[transition-state theory on optB88-vdW//r2SCAN+rVV10] a-SiO2 with an OH site density of 4.1 sites/nm², reaction OH* + PhCOOH → C7H5O2* + H2O (PhCOOH = benzoic acid), cell footprint 1.45 nm², gas pressure set to 10 Pa (remark: r2SCAN+rVV10 missed its lab check on sticking probabilities; an unconfirmed saddle; one patch of a glass that a learned potential made; the slab has a lower form; with estimated vibrations): log10 of the net rate per site in s⁻¹, ignoring competing reactions (150 °C) = -0.6, log10 of the net rate per site in s⁻¹, ignoring competing reactions (250 °C) = 1.9, log10 of the net rate per site in s⁻¹, ignoring competing reactions (350 °C) = 1.7, log10 of the net rate per site in s⁻¹, ignoring competing reactions (450 °C) = 1.5
[rev-vdW-DF2] scission of surface-bound RuCl(CO)3 into surface-bound RuCl(CO)2 and CO on Ru(0001) (remark: an earlier saddle may be higher): Ru-C distance in the transition state (breaking bond) = 3.02 Å, magnitude of the transition state's imaginary frequency (rigid slab) = 73 cm-1, net Bader charge on the adsorbate in the transition state = -0.84 e, zero-point correction to the forward barrier = -0.01 eV
[CCSD(T)//ωB97X-D3(BJ)] reaction of TaF5 with SiH2Cl2 to form Ta(SiHCl2)F4 and HF in the gas phase (remark: not checked against measurements; the saddle lies below the separated products; its basis overbinds saddles with such heavy atoms, so the barrier is probably too low): activation enthalpy at 298 K (from separated reactants, singlet path) = 177.7 kJ/mol
[B3LYP-D4/C-PCM with 12 explicit outer waters] [SiO2(C2H3O2)(OH)]²⁻ dianion in the aqueous phase, tetrahedral, singlet, ligand bound by 1 carboxyl O; ligand, in any protonation state: acetate: mean bond length from Si to the ligand's carboxyl O = 1.737 Å, mean bond length from Si to oxo = 1.593 Å, mean bond length from Si to hydroxide = 1.664 Å, number of hydrogen bonds donated to the outer waters = 1, number of hydrogen bonds accepted from the outer waters = 9
[B2GP-PLYP-D3(BJ)//ωB97X-D3(BJ)] dissociative ionization of gaseous AlHBr2 into AlHBr + Br⁺ + 2 e⁻ by electron impact (remark: not checked against measurements): thermochemical threshold energy at 0 K = 15.94 eV
[transition-state theory on HSE06-D3(BJ)//r2SCAN+rVV10] amorphous MoO3 with 4.1 OH/nm² (model of the native oxide on Mo), reaction [C2H3O2]* + Hf(NMe2)4 → NMe2* + [C2H3O2]Hf(NMe2)3* (Hf(NMe2)4 = tetrakis(dimethylamido)hafnium) at a full inhibitor layer of acetic acid (bound by AcOH + OH* → C2H3O2* + H2O; 4.1 per nm²), less one molecule per cell,, cell footprint 1.46 nm², gas pressure set to 10 Pa (remark: not checked against measurements; from a constrained structure, not a true saddle; its electronic state is in doubt; one patch of a glass that a learned potential made; the reference layer relaxed to a lower form; with estimated vibrations): log10 of the rate constant of the reaction from the adsorbed state in s⁻¹ (250 °C) = 7.8
[B2GP-PLYP-D3(BJ)//ωB97X-D3(BJ)] gaseous P(NH2), name: amidophosphorus (remark: not checked against measurements): anion vertical detachment energy = 0.53 eV
[r2SCAN+rVV10//rev-vdW-DF2] SiI3CH3 adsorbate on a Mo/Si-terminated (110) slab of tetragonal MoSi2 (remark: the same calculation in rev-vdW-DF2 missed its lab check): adsorption energy (negative if bound) = -2.82 eV, formation energy (against CH4(g), SiH4(g), HI(g) and H2(g)) = -4.85 eV
[ωB97X-D3(BJ)] gaseous Mg(OAc)2⁺, doublet, rearranged, cation of: bis(acetato)magnesium: Hirshfeld charge on the Mg atom = 0.86 e, Hirshfeld spin population on the Mg atom = 0.00
[RPBE//r2SCAN+rVV10] β-ZrF4(100), reaction Zr* + 4 F* + 2 SiCl4(g) → Zr vacancy + ZrF2Cl2(g) + 2 SiFCl3(g) at a top Zr atom (originally bonded to 6 F), 1.54 nm² cell (remark: r2SCAN+rVV10 missed its lab check on which materials etch): overall reaction energy per atom removed = 0.20 eV
[r²SCAN] InGaZnO4 in the amorphous state, O atom (neighbours Ga at 1.83 Å (which has 4 O), Zn at 1.90 Å (4 O), In at 2.17 Å (5 O)), undefected host, quenched structure no. 4 (remark: not checked against measurements; a learned potential made the glass): initial-state O 1s binding-energy shift (relative to its element's mean in the defect-free film) = 0.16 eV
[ωB97M-V//r2SCAN+rVV10] surface-fluorinated β-Ga2O3(010), 11.6 F nm⁻², reaction GaCl3* → Ga vacancy + GaCl3(g) at a top Ga atom (originally bonded to 3 F and 2 O), surface area of 1.37 nm² per cell (remark: not checked against measurements; a state may be metastable; the surface is metastable, as it has a lower form): desorption energy of the etch product = 3.56 eV
[PBEsol] graphene-supported Co_2 cluster, lowest-energy structure found, unreacted with the surface (remark: the same calculation in r2SCAN+rVV10 missed its lab check): binding energy per atom against isolated adatoms (positive if bound) = 0.65 eV, energy to detach one atom as an isolated adatom = 1.30 eV, energy per atom relative to the bulk metal = 3.41 eV, binding energy per atom against free atoms (positive if bound) = 2.41 eV
[r2SCAN on r2SCAN+rVV10 geometries] isolated slab with 6 metal-atom layers built from bulk ferroelectric Pca21 Hf0.5Zr0.5O2 in the (001) orientation, polar axis c, Hf and Zr in alternate planes, 1×2 cell, with 2 × (OH⁻ added on the positive face and H⁺ added on the negative face), doped with 1 Si for Hf per 53 Å² cell, dopants in the outermost cation layer at the polarization's negative face (remark: not checked against measurements; includes a lasting rearrangement of the host; sensitive to the arrangement of H): change on doping in the vacuum-level step (polarization's positive face minus polarization's negative face) = -1.35 eV
[RPBE on rev-vdW-DF2 geometries] one Mn atom on a perfect, vacancy-free 1H-NbS2 ML sheet (freestanding) (remark: the same calculation in r2SCAN+rVV10 missed its lab check): binding energy (at its deepest site, against the free atom, positive if bound) = 3.39 eV, energy relative to the free atom (at the transition state for passing through) = -0.14 eV
[r2SCAN+rVV10//rev-vdW-DF2] the reaction EtCpH* → (EtCp)* + H* on Al/Ir-terminated IrAl(110), EtCpH: 1-ethylcyclopentadiene (remark: the same calculation in rev-vdW-DF2 missed its lab check): activation barrier from the adsorbed reactant = 1.05 eV, energy of the transition state relative to the gas-phase reactant = -1.40 eV
[PBEsol ΔSCF on r2SCAN+rVV10 geometries] Mo(110) with one threefold-site O atom per two top-layer Mo atoms (2×1 periodicity), S atom (in F3S; bonded to 3 F, and to O of the surface) of reacted SF6 (split into F3S (on O) and 3 × F (on Mo)), at a coverage of 0.89/nm² (remark: not checked against measurements; other products may be lower): core-level S 2p3/2 binding-energy shift (relative to S bonded to 6 F in gaseous SF6, after adding the adsorbate-free surface's work function) = -6.50 eV
[RPBE on r2SCAN geometries] TiSi2 (Fddd), dissolved Li, rich limits set by the pure elements or spontaneous vacancies, ignoring other compounds (remark: the same calculation in r2SCAN missed its lab check): equilibrium activation energy of diffusion by Si vacancies, from its most stable site (Ti-rich) = 2.16 eV, equilibrium activation energy of diffusion by Si vacancies, from its most stable site (Si-rich) = 3.31 eV
[PBEsol] interstitial C at the coincidence interface of tetragonal MoSi2(110) with Ti(0001), one solute atom per 0.71 nm², matched at 4:9 surface cells, rotated by 0.1°, Ti strained by 2.8% and 2.5% (remark: the same calculation in r2SCAN missed its lab check; an idealized interface, with no sites tried inside the Ti; the conductor would break within itself first): Rice-Wang change in the work of separation per solute atom (negative if embrittling) (solute on the MoSi2 fracture surface) = 1.34 eV
[r2SCAN+rVV10] Y2Si2O7 in the amorphous state, reaction Si-O + H2O → Si-OH + H-O of one molecule with one Si-O bond, at one 1.62 Å bond picked for a low transition state, with the attacked Si bonded to 4 O, and the leaving O to 1 Si and 2 Y at angles of 94° and 126° to the bond, with the molecule beside it, before it reacts (remark: a learned potential made the glass; other bonds change too): Bader charge of the attacked Si = 3.22 e, Bader charge of the leaving O = -1.57 e, Bader charge of the molecule's O = -1.33 e, Bader charge of the transferred H = 0.63 e
[r2SCAN+rVV10] wurtzite Al0.67Sc0.33N with 8.33% Be on the cation sublattice and 8.33% O on the anion sublattice, no applied stress, one SQS realization with cell contents Al28Sc16Be4N44O4: mean Bader charge of Al = 2.50 e, mean Bader charge of Sc = 1.90 e, mean Bader charge of Be = 1.73 e, mean Bader charge of N = -2.29 e, mean Bader charge of O = -1.55 e
[PBEsol] diamond cubic Si (Fd-3m), interstitial F, charge -1: on-site force constant of F (in any direction) = 2.2 eV/Å²
[rev-vdW-DF2] step in which adsorbed Al(CH3)3 and adsorbed RuCl4 react to give adsorbed Al(CH3)3Cl and adsorbed RuCl3 on Al-terminated RuAl(100) (remark: this method puts whole depositions too far uphill; an adsorbate has partly split; a bond is so stretched that an adsorbate may be little more than its pieces): reaction energy (each species adsorbed separately) = -0.15 eV
[ωB97M-V//PBE0-D3(BJ)] gas-phase reaction GeF2Cl2 → GeF2Cl + Cl: bond dissociation enthalpy at 298 K = 380.9 kJ/mol, Gibbs energy of reaction at 298 K and 1 bar = 337 kJ/mol, Gibbs energy of reaction at 500 K and 1 bar = 308 kJ/mol, Gibbs energy of reaction at 700 K and 1 bar = 278 kJ/mol